First-principles data

When the (10-10) surface plane of CHf4N3 (P-3m1, trigonal) (8.2-Å-thick slab) is calculated with HSE06, the vacuum work function is 3.46 eV.